Calculated properties

crystal  case  functional  remark  result
amorphous In-Ga-Zn oxide (In:Ga:Zn = 2:1:2)  O atom (of a hydroxyl; neighbours Ga at 1.96 Å (which has 5 O), In at 2.26 Å (6 O), In at 2.26 Å (6 O); H at 1.004 Å; 1.0 Å from the defect) at interstitial H (charge +1; as a hydroxyl; nearest metals Ga at 2.5 Å, Ga at 2.5 Å, Zn at 2.6 Å, In at 2.7 Å and In at 2.7 Å), 1 eV broadening, energy scale calibrated to ZnO's measured peak  r²SCAN with half a core hole  such values missed their lab check; a learned potential made the glass; includes a lasting rearrangement of the glass  O K-edge absorption onset at a cross section of 0.25 Mb 533.58 eV; intensity-weighted mean energy of the O K-edge absorption (528–548 eV) 540.17 eV; location of the 1st of 2 maxima in the O K-edge absorption cross-section 537.3 eV; O K-edge absorption peak energy (2nd of 2 peaks) 540.6 eV
amorphous In-Ga-Zn oxide (In:Ga:Zn = 5:1:6)  O atom (neighbours Ga at 1.87 Å (which has 4 O), In at 2.13 Å (6 O), In at 2.35 Å (6 O), In at 2.43 Å (5 O)), defect-free, quenched sample 7, 1 eV broadening, energy scale calibrated to ZnO's measured peak  LAK with a full core hole on r²SCAN geometries  such values missed their lab check; a learned potential made the glass  O K-edge absorption onset at a cross section of 0.25 Mb 531.53 eV; intensity-weighted mean energy of the O K-edge absorption (528–548 eV) 538.37 eV; location of the 1st of 3 maxima in the O K-edge absorption cross-section 533.4 eV; O K-edge absorption peak energy (2nd of 3 peaks) 535.5 eV; O K-edge absorption peak energy (3rd of 3 peaks) 537.8 eV
amorphous In-Ga oxide (In:Ga = 2:1)  O atom (of a hydroxyl; neighbours In at 2.18 Å (which has 6 O), Ga at 2.24 Å (6 O), In at 2.25 Å (6 O); H at 0.979 Å; 0.98 Å from the defect) at interstitial H (charge +1; as a hydroxyl; nearest metals Ga at 2.6 Å, In at 2.7 Å, In at 2.8 Å, In at 2.8 Å and Ga at 3.1 Å), 1 eV broadening, energy scale calibrated to ZnO's measured peak  r²SCAN with half a core hole  such values missed their lab check; a learned potential made the glass  O K-edge absorption onset at a cross section of 0.25 Mb 533.56 eV; intensity-weighted mean energy of the O K-edge absorption (528–548 eV) 539.91 eV; location of the 1st of 2 maxima in the O K-edge absorption cross-section 537.2 eV; O K-edge absorption peak energy (2nd of 2 peaks) 539.5 eV
amorphous In-Ga-O with In:Ga = 1:2  O atom (neighbours Ga at 1.79 Å (which has 4 O), Ga at 1.89 Å (5 O), Ga at 2.00 Å (6 O)), undefected host, quenched structure no. 2, broadening width 1 eV, energies corrected to reproduce the experimental peak in ZnO  LAK with a full core hole on r²SCAN geometries  such values missed their lab check; a learned potential made the glass  O K-edge absorption onset at a cross section of 0.25 Mb 532.63 eV; intensity-weighted mean energy of the O K-edge absorption (528–548 eV) 538.79 eV; location of the 1st of 3 maxima in the O K-edge absorption cross-section 534.8 eV; O K-edge absorption peak energy (2nd of 3 peaks) 538.2 eV; O K-edge absorption peak energy (3rd of 3 peaks) 541.1 eV
amorphous In-Ga-O with In:Ga = 1:5  O atom (of a hydroxyl; neighbours Ga at 1.88 Å (which has 4 O), Ga at 1.89 Å (5 O); H at 1.043 Å; 1.04 Å from the defect) at interstitial H (charge +1; as a hydroxyl; nearest metals Ga at 2.3 Å, Ga at 2.6 Å, Ga at 2.8 Å, Ga at 2.8 Å and Ga at 2.8 Å), smeared by 1 eV, energy axis anchored to the peak position measured for ZnO  r²SCAN with a full core hole  such values missed their lab check; a learned potential made the glass  O K-edge absorption onset at a cross section of 0.25 Mb 534.01 eV; intensity-weighted mean energy of the O K-edge absorption (528–548 eV) 539.92 eV; location of the 1st of 3 maxima in the O K-edge absorption cross-section 535.9 eV; O K-edge absorption peak energy (2nd of 3 peaks) 538.5 eV; O K-edge absorption peak energy (3rd of 3 peaks) 540.9 eV
amorphous In-Ga-Zn-O (In:Ga:Zn = 2:3:1)  O atom (neighbours In at 2.08 Å (which has 5 O), Ga at 2.11 Å (5 O), In at 2.14 Å (5 O), Zn at 2.14 Å (4 O); 2.79 Å from the defect) at an O vacancy (charge +2; the missing O was bonded to 1 In, 1 Ga and 1 Zn; nearest metals Zn at 2.3 Å, In at 2.4 Å, Ga at 2.6 Å, In at 3.0 Å and In at 3.2 Å), smeared by 1 eV, energy axis anchored to the peak position measured for ZnO  r²SCAN with a full core hole  such values missed their lab check; a learned potential made the glass; includes a lasting rearrangement of the glass  O K-edge absorption onset at a cross section of 0.25 Mb 531.30 eV; intensity-weighted mean energy of the O K-edge absorption (528–548 eV) 538.29 eV; location of the 1st of 2 maxima in the O K-edge absorption cross-section 532.9 eV; O K-edge absorption peak energy (2nd of 2 peaks) 539.4 eV
amorphous Ga-Zn-O with Ga:Zn = 2:1  hydroxyl's O at interstitial H (charge +1)  r²SCAN with a full core hole  such values missed their lab check; a learned potential made the glass; some sites include a lasting rearrangement of the glass  average O K-edge XAS onset for the 8 atoms with 1 Ga and 2 Zn nearest neighbors (σ_abs = 0.25 Mb, 1 eV broadening, calibrated against the measured peak of ZnO) 534.18 eV; centroid of the O K-edge X-ray absorption spectrum between 528 and 548 eV, broadened by 1 eV, aligned to the experimental peak of ZnO and averaged over 32 sites 539.68 eV; center of gravity of the O K-edge absorption spectrum between 528 and 548 eV (broadened by 1 eV, calibrated against the measured peak of ZnO, lowest of 32 sites) 539.22 eV; max E_centroid across 32 sites for O K-edge XAS (528–548 eV, 1 eV broadening, calibrated on the measured ZnO peak) 540.18 eV; 1σ width of the distribution of O K-edge spectral centroids over 32 absorbing sites 0.26 eV; O K-edge XAS centroid (528–548 eV, 1 eV broadening, calibrated to the measured ZnO peak, averaged over the 12 O sites bonded to 2 Ga) 539.77 eV
amorphous In-Ga-Zn-O (In:Ga:Zn = 1:4:1)  O atom (neighbours Ga at 1.82 Å (which has 4 O), Ga at 1.87 Å (4 O), Ga at 2.19 Å (5 O); 2.62 Å from the defect) at an O vacancy (charge +2; the missing O was bonded to 2 Ga and 1 Zn; nearest metals Ga at 1.6 Å, Ga at 2.4 Å, Zn at 2.7 Å, Ga at 3.0 Å and Ga at 3.5 Å), smeared by 1 eV, energy axis anchored to the peak position measured for ZnO  r²SCAN with a full core hole  such values missed their lab check; a learned potential made the glass; includes a lasting rearrangement of the glass  O K-edge absorption onset at a cross section of 0.25 Mb 532.37 eV; intensity-weighted mean energy of the O K-edge absorption (528–548 eV) 538.59 eV; location of the 1st of 3 maxima in the O K-edge absorption cross-section 533.9 eV; O K-edge absorption peak energy (2nd of 3 peaks) 536.1 eV; O K-edge absorption peak energy (3rd of 3 peaks) 539.8 eV
amorphous In-Zn-O with In:Zn = 1:5  O atom (of a hydroxyl; neighbours Zn at 1.99 Å (which has 5 O), Zn at 2.03 Å (4 O), Zn at 2.15 Å (5 O); H at 0.967 Å; 0.97 Å from the defect) at interstitial H (charge +1; as a hydroxyl; nearest metals Zn at 2.2 Å, Zn at 2.3 Å, Zn at 2.5 Å, Zn at 2.8 Å and Zn at 2.9 Å), smeared by 1 eV, energy axis anchored to the peak position measured for ZnO  r²SCAN with a full core hole  such values missed their lab check; a learned potential made the glass  O K-edge absorption onset at a cross section of 0.25 Mb 532.13 eV; intensity-weighted mean energy of the O K-edge absorption (528–548 eV) 539.46 eV; location of the 1st of 5 maxima in the O K-edge absorption cross-section 533.0 eV; O K-edge absorption peak energy (2nd of 5 peaks) 536.2 eV; O K-edge absorption peak energy (3rd of 5 peaks) 538.8 eV; O K-edge XANES peak energy (peak 4 of 5) 542.1 eV
amorphous InGaZnO4 (cooled at 270 K/ps)  O atom (neighbours Ga at 1.98 Å (which has 5 O), In at 2.07 Å (4 O), In at 2.08 Å (5 O); 3.18 Å from the defect) at an O vacancy (charge +2; the missing O was bonded to 2 In, 1 Ga and 1 Zn; nearest metals In at 2.3 Å, Zn at 2.5 Å, In at 3.0 Å, Ga at 3.3 Å and Ga at 3.4 Å), 1 eV broadening, energy scale calibrated to ZnO's measured peak  r²SCAN with a full core hole  such values missed their lab check; a learned potential made the glass; includes a lasting rearrangement of the glass  O K-edge absorption onset at a cross section of 0.25 Mb 531.31 eV; intensity-weighted mean energy of the O K-edge absorption (528–548 eV) 538.54 eV; location of the 1st of 3 maxima in the O K-edge absorption cross-section 532.6 eV; O K-edge absorption peak energy (2nd of 3 peaks) 539.7 eV; O K-edge absorption peak energy (3rd of 3 peaks) 544.3 eV
amorphous In-Ga-Zn-O (In:Ga:Zn = 3:2:1)  O atom (neighbours Ga at 1.85 Å (which has 5 O), In at 2.11 Å (6 O), In at 2.20 Å (6 O)), undefected host, quenched structure no. 7, broadening width 1 eV, energies corrected to reproduce the experimental peak in ZnO  LAK with a full core hole on r²SCAN geometries  such values missed their lab check; a learned potential made the glass  O K-edge absorption onset at a cross section of 0.25 Mb 531.41 eV; intensity-weighted mean energy of the O K-edge absorption (528–548 eV) 538.57 eV; location of the 1st of 3 maxima in the O K-edge absorption cross-section 534.0 eV; O K-edge absorption peak energy (2nd of 3 peaks) 535.8 eV; O K-edge absorption peak energy (3rd of 3 peaks) 538.4 eV
amorphous Ga-Zn oxide (Ga:Zn = 5:1)  O atom (neighbours Ga at 1.81 Å (which has 4 O), Ga at 1.89 Å (5 O), Ga at 2.03 Å (5 O); 2.26 Å from the defect) at an O vacancy (charge +2; the missing O was bonded to 3 Ga; nearest metals Ga at 2.2 Å, Ga at 2.5 Å, Ga at 2.6 Å, Ga at 3.1 Å and Zn at 3.1 Å), 1 eV broadening, energy scale calibrated to ZnO's measured peak  LAK with a full core hole on r²SCAN geometries  such values missed their lab check; a learned potential made the glass  O K-edge absorption onset at a cross section of 0.25 Mb 532.25 eV; intensity-weighted mean energy of the O K-edge absorption (528–548 eV) 539.18 eV; location of the 1st of 3 maxima in the O K-edge absorption cross-section 534.5 eV; O K-edge absorption peak energy (2nd of 3 peaks) 540.3 eV; O K-edge absorption peak energy (3rd of 3 peaks) 545.9 eV